First-principles data

DFT-PBEsol run on rhombohedral InNi₂Y (space group R3̄m) finished: ΔEf = -0.39 eV per atom
DFT (r2SCAN) run on triclinic CdCu₂GeSe₂Te₂ (space group P1) finished: average volume per atom = 25.8 Å^3/atom
hybrid DFT (HSE06) run on stannite SnCdCu₂Te₄, gallium substituting for cadmium, 1 in every 4 substituted (remark: doubtful: it includes the strain energy of another functional's geometry) finished: substitution energy = 0.81 eV
DFT (r2SCAN) run on orthorhombic WBa₂O₅ (space group Pnma), calcium substituting for tungsten, 1 in every 4 substituted finished: unit-cell parameter a = 7.577 Å, unit-cell parameter b = 5.761 Å, c lattice constant = 11.63 Å, relative change in volume per atom = 3.359 %
DFT (r2SCAN) run on rhombohedral Zr₄C₃P (space group R3̄m) finished: unit-cell parameter a = 3.408 Å, c lattice constant = 34.27 Å, density ρ = 6.240 g/cm³, mean nearest-neighbour distance = 2.372 Å, shortest interatomic distance d_min = 2.311 Å
DFT (r2SCAN) run on cubic Ca₆GeO₈ (space group Fm3̄m), neutral missing calcium atom, 30-atom supercell finished: mean outward relaxation of the nearest neighbours around the defect = 0.123 Å, maximum atomic displacement in the host lattice = 0.149 Å
PET-MAD-S 1.6+D3(BJ) (machine-learned potential) run on rhombohedral AlIn₃As₂Sb₂ (space group R3m), gallium substituting for indium (next to 1 As and 3 Sb), 1 in every 12 substituted finished: substitution energy = -0.18 eV
r2SCAN+rVV10 run on β-GaNaO₂ (010) surface, 10.8-Å-thick slab finished: ionization potential (IP) = 6.03 eV
DFT (r2SCAN) run on tetragonal Ir₄Mn (001) surface (space group I4/m), 3.8-Å-thick slab (remark: not the ground state; doubtful) finished: N(E) within ~0.2 eV of EF = 1.224 states/eV per atom, electron spin polarization in an energy window around EF = 11.99 %
HSE06+D3 run on PdSnSe4 (space group C2/m) finished: mean interlayer distance = 5.722 Å
DFT (LDA) run on hexagonal Ga₂Au₂Sb (0001) surface (space group P6₃/mmc), 19.2-Å-thick slab (remark: doubtful: it includes the strain energy of another functional's geometry) finished: surface formation energy = 0.84 J/m2
PET-OMat-S (machine-learned potential) run on hexagonal Fe₃RuY₂ (space group P6₃/mmc) finished: elastic stiffness constant C44 = 36.77 GPa, Hill-averaged Poisson ratio = 0.246, longitudinal wave velocity of the polycrystalline aggregate = 3.965 km s⁻¹, polycrystalline transverse sound velocity = 2.302 km s⁻¹, Debye temperature (elastic) = 300.4 K
DFT-PBEsol run on monoclinic CsH₄AlO₂F₄ (space group C2/c), neutral aluminum interstitial, 24-atom supercell (remark: doubtful: differences from other cells or methods may come from unequal k-meshes, smearings or other settings) finished: maximum local spin moment = 0.073 μ_B
hybrid DFT (HSE06) run on cubic WMoAg₄O₈ (space group F4̄3m) finished: density ρ = 6.688 g/cm³, mean nearest-neighbour distance = 1.985 Å, unit-cell parameter a = 9.411 Å, mean bond length at the Mo site for 4-fold coordination = 1.764 Å, mean bond length at the W site for 4-fold coordination = 1.785 Å
r2SCAN+D3(BJ)-ATM run on rhombohedral Y₈C₃NSe₄ (space group R3̄m), chlorine substituting for selenium (site 1 of 2), 1 in every 8 substituted (remark: doubtful: it includes the strain energy of another functional's geometry) finished: substitution energy = 0.08 eV
DFT-PBEsol run on rhombohedral Zn₇S₄Se₃ (space group R3m), tellurium substituting for selenium (site 1 of 3), 1 in every 9 substituted finished: substitution energy = 0.86 eV
DFT-PBEsol run on monoclinic FeMnSc₂CGe₂ (010) surface (space group Cm), 9.2-Å-thick slab finished: calculated energy gap = 0.00 eV
hybrid DFT (HSE06) run on tetragonal ordered Ta₀.₅Nb₀.₅Mo₃ (space group P4/mmm), hafnium substituting for niobium, 1 in every 4 substituted (remark: doubtful: it includes the strain energy of another functional's geometry) finished: substitution energy = 0.47 eV
rev-vdW-DF2+U run on orthorhombic ZnBeS₂ (010) surface (space group Pmn2₁), 14.5-Å-thick slab finished: ionization potential (IP) = 6.29 eV
DFT-PBEsol run on monoclinic W₆Ta₅Hf (space group C2/m), neutral missing tantalum atom (site 1 of 3), 24-atom supercell finished: N(E) within ~0.4 eV of EF = 0.939 states/eV per atom
DFT (r2SCAN) run on tetragonal NiPdLa₄ (101) surface (space group P4/mcc), 4.7-Å-thick slab (remark: doubtful: it includes the strain energy of another functional's geometry) finished: surface formation energy = 0.74 J/m2
DFT-PBEsol run on Ag3Te (space group I4/mmm), (100) surface, 10.7 Å film finished: N(E) within ~0.2 eV of EF = 0.182 states/eV per atom
DFT-PBEsol run on monoclinic Rh₂Ca₂Sb (100) surface (space group C2/c), 9.6-Å-thick slab finished: work function Φ = 3.37 eV
DFT (LDA) run on Ga4Al3P7 (space group R3), As substituting for P (site 3 of 3), 1 in 21 (remark: doubtful: it includes the strain energy of another functional's geometry) finished: substitution energy = 0.24 eV